MnLi₂TeO₆ in No. 146, phosphorus substituting for oxygen (site 2 of 2), with 8.33% phosphorus; r2SCAN; largest local spin magnetic moment μ_spin: 2.897 μB
SnVS₄ in No. 14, (001) slab, d_slab = 6.2 Å; HSE12; largest local spin magnetic moment μ_spin: 1.236 μB
Cu₂Ni₃Co in No. 156; HSE06 (remark: doubtful: the cells may be in different spin or electronic states, so their differences needn't come from the stated change); largest local spin magnetic moment μ_spin: 2.074 μB
Sn₃SeTe₂ in No. 164, chlorine substituting for selenium, 1 out of 4; CAM-B3LYP; largest local spin magnetic moment μ_spin: 0.049 μB